Computed values

| crystal | system | functional | remark | result |
|---|---|---|---|---|
| Si–H bond cleavage in SiH2(OH)-H by H2O in aqueous solution | 3 further explicit waters, in pure water, an alternative to the lowest path found, direct path with no adduct | ωB97M-V/SMD//B3LYP-D4 | this method missed its lab check | activation free energy at 25 °C (largest rise from the reactants or any earlier minimum) 110.8 kJ/mol |
| the aqueous cleavage of the Ti-O bond of Ti(OH)3-OTi(OH)3 (a cluster model of TiO2) by HF2⁻ | 1 further explicit water, etchant at 1 mol/L, a path on which the metal first binds the new group | LC-ωPBE-D3(BJ)/SMD//B3LYP-D4 | this method missed its lab check; the metal has fewer neighbors than in many solids, so may react far more easily than its film; the metal may hold too few waters; with so few waters the barrier may be far off; ωB97M-V's barriers on metals are below measured ones; forms with a further bridge, which can be much lower, were left out | activation free energy at 25 °C (largest rise from the reactants or any earlier minimum) 43.4 kJ/mol; log10 of the Eyring rate constant per bond (s⁻¹) at 25 °C and 1 M etchant 5.2 |
| aqueous cleavage of the Si-N bond of SiCl(OH)2-NHSiH3 (a cluster model of nitride with leftover Cl) by H2PO4⁻ | 3 further explicit waters, etchant at 1 mol/L, associative path | ωB97M-V/C-PCM//B3LYP-D4 | this method missed its lab check; ωB97M-V's Si-N barriers are far below those from measured etch rates | activation free energy at 25 °C (largest rise from the reactants or any earlier minimum) 34.1 kJ/mol; log10 of the Eyring rate constant per bond (s⁻¹) at 25 °C and 1 M etchant 6.8 |
| Si–N bond cleavage by aqueous HF2⁻ in the silicon nitride cluster model Si(OH)3-NH2 | 1 further explicit water, etchant at 1 mol/L, associative path | ωB97M-V/C-PCM//B3LYP-D4 | this method missed its lab check; with so few waters the barrier may be far off; ωB97M-V's Si-N barriers are far below those from measured etch rates | activation free energy at 25 °C (largest rise from the reactants or any earlier minimum) 52.9 kJ/mol; log10 of the Eyring rate constant per bond (s⁻¹) at 25 °C and 1 M etchant 3.5 |
| the aqueous cleavage of the Ge-Si bond of Ge(SiH3)(OH)2-SiH3 (a cluster model of SiGe) by HF | 4 further explicit waters, etchant at 1 mol/L, an alternative to the lowest path found, associative path | PBE0-D3(BJ)/SMD//B3LYP-D4 | this method missed its lab check; ωB97M-V's barriers for Ge and SiGe are far above those from measured etch rates | activation free energy at 25 °C (largest rise from the reactants or any earlier minimum) 146.0 kJ/mol |
| aqueous cleavage of the Si-N bond of Si(OPO(OH)2)(OH)2-NHSiH3 (a cluster model of nitride in phosphoric acid) by OH⁻ with N(CH3)4⁺ | 3 further explicit waters, etchant at 1 mol/L, its parts already together, an alternative to the lowest path found, associative path | ωB97M-V/SMD//B3LYP-D4 | this method missed its lab check; ωB97M-V's Si-N barriers are far below those from measured etch rates | activation free energy at 25 °C (largest rise from the reactants or any earlier minimum) 60.7 kJ/mol |
| aqueous reaction of water with the CdTe model cluster Cd(OH)(H2O)2-TeH that breaks the Cd–Te bond | 3 further explicit waters, in pure water, hydrolysis | ωB97M-V/C-PCM//B3LYP-D4 | this method missed its lab check; the metal has fewer neighbors than in many solids, so may react far more easily than its film; the metal may hold too few waters; ωB97M-V's barriers on metals are below measured ones | activation free energy at 25 °C (largest rise from the reactants or any earlier minimum) 68.8 kJ/mol; base-10 logarithm of the per-bond Eyring rate (s⁻¹) in neat water at 25 °C 0.7 |
| scission by HF(aq) with HCl(aq) of the Si–N bond in the Si(NHSiH3)2(NH2)-NH2 cluster model of SiN_x | 3 further explicit waters, etchant at 1 mol/L, its parts already together, an alternative to the lowest path found, associative path | LC-ωPBE-D3(BJ)/SMD//B3LYP-D4 | this method missed its lab check; ωB97M-V's Si-N barriers are far below those from measured etch rates | activation free energy at 25 °C (largest rise from the reactants or any earlier minimum) 43.6 kJ/mol |